gas-phase abstraction reaction (EtCp)Rh(CO)2 + NH2 → Rh(cyclo[C(CHCH3)CHCHCHCH])(CO)2 + NH3 by ωB97M-V//ωB97X-D3(BJ) (remark: this method missed its lab check on transition metals' reaction enthalpies) => reaction enthalpy at 298 K -77.6 kJ/mol, Gibbs energy of reaction at 100 °C and 1 bar -80.4 kJ/mol, Gibbs energy of reaction at 200 °C and 1 bar -81.1 kJ/mol, Gibbs energy of reaction at 300 °C and 1 bar -81.7 kJ/mol, Gibbs energy of reaction at 400 °C and 1 bar -82.4 kJ/mol
the gas-phase protolysis Rh(hfac)(CO)2 + CH3CH(CH3)OH → Rh(CH3CH(CH3)O)(CO)2 + Hhfac, Hhfac: hexafluoroacetylacetone (enol), hfac: hexafluoroacetylacetonate by PBE0-D3(BJ)//ωB97X-D3(BJ) (remark: the same calculation in ωB97M-V missed its lab check on transition metals' reaction enthalpies) => reaction enthalpy at 298 K 124.7 kJ/mol
vapor-phase conversion of NiCl2 into NiH(CH3O)Cl2 via CH3OH oxidative addition by PW6B95-D3(BJ)//ωB97X-D3(BJ) (remark: the same calculation in ωB97M-V missed its lab check on transition metals' reaction enthalpies; a species has a lower, rearranged form; a species is a high-lying triplet, not what would really form) => reaction enthalpy at 298 K 218.7 kJ/mol
the gas-phase ligand exchange SiH2(CH2CH3)(N(CH3)2) + Zn(C2H5)2 → SiH(CH2CH3)2(N(CH3)2) + ZnH(C2H5) by PBE0-D3(BJ)//ωB97X-D3(BJ) (remark: not checked against measurements) => reaction enthalpy at 298 K -30.4 kJ/mol
bimolecular gas-phase exchange WOF4 + In(CH3)3 → WO(CH3)F3 + In(CH3)2F by PW6B95-D3(BJ)//ωB97X-D3(BJ) (remark: not checked against measurements) => reaction enthalpy at 298 K 12.9 kJ/mol
the gas-phase protolysis YCp3 + CH3OH → Y(CH3O)Cp2 + CpH by PBE0-D3(BJ)//ωB97X-D3(BJ) (remark: the same calculation in ωB97M-V missed its lab check on transition metals' reaction enthalpies) => reaction enthalpy at 298 K 15.9 kJ/mol
gas-phase reaction WH2(O)Cl2 + H2 → WH3(O)Cl + HCl by r²SCAN-D4//ωB97X-D3(BJ) (remark: the same calculation in ωB97M-V missed its lab check on transition metals' reaction enthalpies) => reaction enthalpy at 298 K 103.4 kJ/mol
gas-phase reaction WF6 + Si(OH)3(Si(OH)3) → W(Si(OH)3)F5 + SiF(OH)3, second reactant: a molecular model of an oxygen vacancy, which is an Si-Si bond; surface modeled: silica by CCSD(T)//ωB97X-D3(BJ) (remark: not checked against measurements) => reaction enthalpy at 298 K -33.2 kJ/mol